Calculated properties

At the DFT-PBEsol level, Mg2CuTi (space group No. 123) (16 GPa) shows a density of states within about 0.2 eV of the Fermi level of 0.899 states/eV per atom and a mean Fermi velocity of 3.298 10⁵ m/s.
According to DFT-r2SCAN, Zr2HF (space group No. 115) (6 GPa) has a density of states within about 0.2 eV of the Fermi level of 0.407 states/eV per atom and a mean Fermi velocity of 3.560 10⁵ m/s.
According to revTPSS, Li2MnCoAs2 (space group No. 115) (+2.4% (001) biaxial strain, out-of-plane dimension fixed) (remark: doubtful) has a density of states within about 0.2 eV of the Fermi level of 0.469 states/eV per atom, a spin polarisation near the Fermi level of 27.03 % and a largest spin moment on one atom of 2.992 μB.
According to DFT-r2SCAN, Li4Cd2CS2 (space group No. 123) has a density of states within about 0.2 eV of the Fermi level of 0.277 states/eV per atom.
According to DFT-PBE, cubic double perovskite strontium chromium rhenium oxide (biaxial ε∥ = -3.6%, (111) plane) (remark: doubtful) has a density of states within about 0.2 eV of the Fermi level of 0.221 states/eV per atom, a spin polarisation near the Fermi level of -99.50 % and a largest spin moment on one atom of 2.164 μB.
According to PBE+SOC, NiAs-type SnCu (+2.25% strain applied along the [0001] axis) has a density of states within about 0.2 eV of the Fermi level of 0.341 states/eV per atom and a mean Fermi velocity of 10.62 10⁵ m/s.
At the DFT (LDA) level, SrAl2PbO6 (space group No. 123) shows a density of states within about 0.2 eV of the Fermi level of 0.567 states/eV per atom.
According to DFT-PBE, zinc-blende gallium bismuthide (space group No. 216) (-3% (110) biaxial strain, out-of-plane dimension fixed) has a density of states within about 0.2 eV of the Fermi level of 0.107 states/eV per atom, an energy relative to the unstrained cell of 17.42 meV/atom and a mean in-plane stress, positive in tension of -2.875 GPa.
At the DFT-r2SCAN level, VNb2TaC4 (space group No. 160) (+1.5% strain along the [0001] axis, no transverse cell relaxation) shows a density of states within about 0.2 eV of the Fermi level of 0.395 states/eV per atom.
According to DFT-PBE, Sn2FeNbO6 (space group No. 123) has a density of states within about 0.2 eV of the Fermi level of 0.245 states/eV per atom, a spin polarisation near the Fermi level of -43.23 % and a largest spin moment on one atom of 3.553 μB.
According to DFT-PBEsol, B2 NiAl (space group Pm-3m) has a density of states within about 0.2 eV of the Fermi level of 0.406 states/eV per atom and a mean Fermi velocity of 7.475 10⁵ m/s.
According to DFT-PBE, TaAl (space group No. 123) has a density of states within about 0.2 eV of the Fermi level of 0.370 states/eV per atom and an energy relative to the CuPt type structure of -155.6 meV/atom.
At the LAK level, SnPb3Si (space group No. 160) shows a density of states within about 0.2 eV of the Fermi level of 0.165 states/eV per atom.
According to DFT-PBE, NbSiO4 (space group No. 65) (6 GPa) has a density of states within about 0.2 eV of the Fermi level of 0.202 states/eV per atom.
According to DFT-r2SCAN, TiTaAl4 (space group No. 38) has a density of states within about 0.2 eV of the Fermi level of 0.377 states/eV per atom.
According to PW91, RuCoPtSi6 (space group No. 156) has a density of states within about 0.2 eV of the Fermi level of 0.360 states/eV per atom.
At the DFT-PBEsol level, EuMnCoAs2 (space group No. 119) (remark: doubtful) shows a density of states within about 0.2 eV of the Fermi level of 0.871 states/eV per atom and a spin polarisation near the Fermi level of 36.47 %.
According to DFT-PBE, Co2Pd (space group No. 71) (biaxial ε∥ = -1.5%, (001) plane) has a density of states within about 0.2 eV of the Fermi level of 1.078 states/eV per atom, a mean Fermi velocity of 2.893 10⁵ m/s, a spin polarisation near the Fermi level of -76.61 % and a largest spin moment on one atom of 1.765 μB.
At the DFT-PBEsol level, CoCu2 (space group P-3m1) (at 4 GPa) shows a density of states within about 0.2 eV of the Fermi level of 0.774 states/eV per atom, a mean Fermi velocity of 3.947 10⁵ m/s, a spin polarisation near the Fermi level of -57.63 % and a largest spin moment on one atom of 1.588 μB.
At the DFT-PBE level, palladium dioxide (space group No. 225) shows a density of states within about 0.2 eV of the Fermi level of 0.617 states/eV per atom, a mean Fermi velocity of 3.926 10⁵ m/s and an energy relative to the rutile structure of 257.5 meV/atom.
At the DFT-PBEsol level, MnCo3Pt2Pd2 (space group Pmmm) shows a density of states within about 0.2 eV of the Fermi level of 1.494 states/eV per atom, a spin polarisation near the Fermi level of -29.95 % and a largest spin moment on one atom of 2.740 μB.
According to DFT-PBEsol, TiNb3Co4 (space group P4/mmm) (+2% biaxial strain in the (001) plane) has a density of states within about 0.2 eV of the Fermi level of 1.311 states/eV per atom, a spin polarisation near the Fermi level of -0.62 % and a largest spin moment on one atom of 1.083 μB.
At the DFT-PBEsol level, fluorite-type Al2Cu (space group Fm-3m) (at 5 GPa) shows a density of states within about 0.2 eV of the Fermi level of 0.274 states/eV per atom and a mean Fermi velocity of 11.51 10⁵ m/s.
According to DFT-r2SCAN, TaCuS2 (space group No. 186) has a density of states within about 0.2 eV of the Fermi level of 0.026 states/eV per atom.